La6RhIr2Pt [R3] / r²SCAN / bulk modulus 49 GPa
strontium pyrovanadate [C2/m] / r²SCAN / elastic constant (C46) 21.2 GPa